monoclinic LaSb3Se6 (P2_1/m) / r²SCAN+rVV10 shifted to the HSE06 gap / calculated E_onset − Eg: 0.35 eV / direct optical absorption onset E_onset at 10 μm⁻¹: 2.05 eV / 589 nm absorption coefficient due to k-conserving transitions: 12 per μm / ideal solar conversion efficiency of a 0.5 micron thick PV cell without phonon-assisted absorption: 23.4 %
orthorhombic Cs8Sb2Se (Immm) / r²SCAN+rVV10 shifted to the HSE06 gap / calculated E_onset − Eg: 0.48 eV / direct optical absorption onset E_onset at 10 μm⁻¹: 2.08 eV / 589 nm absorption coefficient due to k-conserving transitions: 12 per μm / ideal solar conversion efficiency of a 0.5 micron thick PV cell without phonon-assisted absorption: 20.8 %
tetragonal PdOsTi2Sb2 (I-42d) / r²SCAN shifted to the HSE06 gap / calculated E_onset − Eg: 0.29 eV / direct optical absorption onset E_onset at 10 μm⁻¹: 1.79 eV / 589 nm absorption coefficient due to k-conserving transitions: 51 per μm / ideal solar conversion efficiency of a 0.5 micron thick PV cell without phonon-assisted absorption: 25.2 %
Ba3Co2RuO9 (Cm) / r²SCAN+U shifted to the HSE06 gap / calculated E_onset − Eg: 0.07 eV / direct optical absorption onset E_onset at 10 μm⁻¹: 2.86 eV / 589 nm absorption coefficient due to k-conserving transitions: 0.00 per μm / ideal solar conversion efficiency of a 0.5 micron thick PV cell without phonon-assisted absorption: 8.6 %
hexagonal PbKAs (P6_3mc) / r²SCAN shifted to the HSE06 gap+SOC / calculated E_onset − Eg: 0.08 eV / direct optical absorption onset E_onset at 10 μm⁻¹: 1.55 eV / 589 nm absorption coefficient due to k-conserving transitions: 25 per μm / ideal solar conversion efficiency of a 0.5 micron thick PV cell without phonon-assisted absorption: 10.9 %
monoclinic Mn2ZnO4 (Cm) / r²SCAN+U shifted to the HSE06 gap / calculated E_onset − Eg: 0.32 eV / direct optical absorption onset E_onset at 10 μm⁻¹: 3.03 eV / 589 nm absorption coefficient due to k-conserving transitions: 0.00 per μm / ideal solar conversion efficiency of a 0.5 micron thick PV cell without phonon-assisted absorption: 13.1 %
LiBiGe3Te5 (R3m) / r²SCAN shifted to the HSE06 gap+SOC / calculated E_onset − Eg: 0.24 eV / direct optical absorption onset E_onset at 10 μm⁻¹: 1.12 eV / 589 nm absorption coefficient due to k-conserving transitions: 94 per μm / ideal solar conversion efficiency of a 0.5 micron thick PV cell without phonon-assisted absorption: 8.8 %
Cs3Ti2Br9 (Cmc21) / r²SCAN+U+rVV10 shifted to the HSE06 gap / calculated E_onset − Eg: 0.17 eV / direct optical absorption onset E_onset at 10 μm⁻¹: 3.84 eV / 589 nm absorption coefficient due to k-conserving transitions: 0.00 per μm / ideal solar conversion efficiency of a 0.5 micron thick PV cell without phonon-assisted absorption: 7.7 %
trigonal OsCrKO6 (P312) / r²SCAN shifted to the HSE06 gap / calculated E_onset − Eg: 0.12 eV / direct optical absorption onset E_onset at 10 μm⁻¹: 1.69 eV / 589 nm absorption coefficient due to k-conserving transitions: 52 per μm / ideal solar conversion efficiency of a 0.5 micron thick PV cell without phonon-assisted absorption: 29.1 %
tetragonal PbAg2SeS (I4cm) / r²SCAN shifted to the HSE06 gap+SOC / calculated E_onset − Eg: 0.34 eV / direct optical absorption onset E_onset at 10 μm⁻¹: 1.53 eV / 589 nm absorption coefficient due to k-conserving transitions: 28 per μm / ideal solar conversion efficiency of a 0.5 micron thick PV cell without phonon-assisted absorption: 11.4 %
rhombohedral PdY7Br12 (R-3) / r²SCAN+rVV10 shifted to the HSE06 gap / calculated E_onset − Eg: 0.10 eV / direct optical absorption onset E_onset at 10 μm⁻¹: 0.64 eV / 589 nm absorption coefficient due to k-conserving transitions: 11 per μm / ideal solar conversion efficiency of a 0.5 micron thick PV cell without phonon-assisted absorption: 14.5 %
triclinic BiMg3Sb (P-1) / r²SCAN+rVV10 shifted to the HSE06 gap / calculated E_onset − Eg: 0.48 eV / direct optical absorption onset E_onset at 10 μm⁻¹: 2.48 eV / 589 nm absorption coefficient due to k-conserving transitions: 3.5 per μm / ideal solar conversion efficiency of a 0.5 micron thick PV cell without phonon-assisted absorption: 20.8 %
monoclinic IrBi2SrO6 (P2_1/c) / r²SCAN shifted to the HSE06 gap / calculated E_onset − Eg: 0.04 eV / direct optical absorption onset E_onset at 10 μm⁻¹: 1.61 eV / 589 nm absorption coefficient due to k-conserving transitions: 13 per μm / ideal solar conversion efficiency of a 0.5 micron thick PV cell without phonon-assisted absorption: 28.8 %
tetragonal Ir4Ge5 (P-4c2) / r²SCAN shifted to the HSE06 gap / calculated E_onset − Eg: 0.05 eV / direct optical absorption onset E_onset at 10 μm⁻¹: 1.44 eV / 589 nm absorption coefficient due to k-conserving transitions: 51 per μm / ideal solar conversion efficiency of a 0.5 micron thick PV cell without phonon-assisted absorption: 11.0 %
rhombohedral NpAgCl6 (R-3) / r²SCAN+rVV10 shifted to the HSE06 gap / calculated E_onset − Eg: 0.00 eV / direct optical absorption onset E_onset at 10 μm⁻¹: 1.75 eV / 589 nm absorption coefficient due to k-conserving transitions: 15 per μm / ideal solar conversion efficiency of a 0.5 micron thick PV cell without phonon-assisted absorption: 29.6 %
monoclinic In3Tl2KBr6 (C2/m) / r²SCAN+rVV10 shifted to the HSE06 gap / calculated E_onset − Eg: 0.01 eV / direct optical absorption onset E_onset at 10 μm⁻¹: 2.97 eV / 589 nm absorption coefficient due to k-conserving transitions: 0.00 per μm / ideal solar conversion efficiency of a 0.5 micron thick PV cell without phonon-assisted absorption: 14.3 %
monoclinic IrCuS2 (P2/m) / r²SCAN shifted to the HSE06 gap / calculated E_onset − Eg: 0.29 eV / direct optical absorption onset E_onset at 10 μm⁻¹: 1.67 eV / 589 nm absorption coefficient due to k-conserving transitions: 23 per μm / ideal solar conversion efficiency of a 0.5 micron thick PV cell without phonon-assisted absorption: 23.4 %
SnS (P4/nmm) / r²SCAN+rVV10 shifted to the HSE06 gap / calculated E_onset − Eg: 0.07 eV / direct optical absorption onset E_onset at 10 μm⁻¹: 1.88 eV / 589 nm absorption coefficient due to k-conserving transitions: 17 per μm / ideal solar conversion efficiency of a 0.5 micron thick PV cell without phonon-assisted absorption: 28.9 %
orthorhombic PbNaCsO3 (Cmcm) / r²SCAN shifted to the HSE06 gap / calculated E_onset − Eg: 0.20 eV / direct optical absorption onset E_onset at 10 μm⁻¹: 3.45 eV / 589 nm absorption coefficient due to k-conserving transitions: 0.00 per μm / ideal solar conversion efficiency of a 0.5 micron thick PV cell without phonon-assisted absorption: 9.2 %
Cs2VW3O12 (R-3m) / r²SCAN+U shifted to the HSE06 gap / calculated E_onset − Eg: 0.26 eV / direct optical absorption onset E_onset at 10 μm⁻¹: 4.25 eV / 589 nm absorption coefficient due to k-conserving transitions: 0.00 per μm / ideal solar conversion efficiency of a 0.5 micron thick PV cell without phonon-assisted absorption: 7.2 %
ZnScInTe3 (P21/m) / r²SCAN+rVV10 shifted to the HSE06 gap / calculated E_onset − Eg: 0.64 eV / direct optical absorption onset E_onset at 10 μm⁻¹: 2.08 eV / 589 nm absorption coefficient due to k-conserving transitions: 12 per μm / ideal solar conversion efficiency of a 0.5 micron thick PV cell without phonon-assisted absorption: 15.1 %
FrAuSe2 (P4/mbm) / r²SCAN+rVV10 shifted to the HSE06 gap / calculated E_onset − Eg: 0.49 eV / direct optical absorption onset E_onset at 10 μm⁻¹: 2.50 eV / 589 nm absorption coefficient due to k-conserving transitions: 1.2 per μm / ideal solar conversion efficiency of a 0.5 micron thick PV cell without phonon-assisted absorption: 15.0 %
Pb2HgNpO8 (Cmmm) / r²SCAN shifted to the HSE06 gap / calculated E_onset − Eg: 0.61 eV / direct optical absorption onset E_onset at 10 μm⁻¹: 2.42 eV / 589 nm absorption coefficient due to k-conserving transitions: 0.089 per μm / ideal solar conversion efficiency of a 0.5 micron thick PV cell without phonon-assisted absorption: 12.9 %
RuBrCl6 (C2/c) / r²SCAN+rVV10 shifted to the HSE06 gap / calculated E_onset − Eg: 0.00 eV / direct optical absorption onset E_onset at 10 μm⁻¹: 1.72 eV / 589 nm absorption coefficient due to k-conserving transitions: 25 per μm / ideal solar conversion efficiency of a 0.5 micron thick PV cell without phonon-assisted absorption: 31.8 %